Simulation summary

We ran r2SCAN+rVV10 on C2H6 at bare θ-TaN(0001) with Ta termination (1.12 intact molecules per nm²) (remark: the surface is metastable, as it has a lower form) and found that its shortest bond from adsorbate C to surface Ta is 2.73 Å, its shortest bond from adsorbate H to surface Ta is 2.29 Å, its largest change in C-H bond length on adsorption is 0.030 Å and its largest change in C-C bond length on adsorption is -0.007 Å.